## BaLa2Ir (R3m)
MACE-MPA-0 (machine-learned potential) results
Voigt–Reuss–Hill shear modulus: 10.84 GPa
E$_{VRH}$: 27.97 GPa
elastic constant C$_{11}$: 47.89 GPa
elastic constant C$_{12}$: 20.31 GPa
elastic constant C$_{13}$: 10.71 GPa
elastic constant C$_{33}$: 29.40 GPa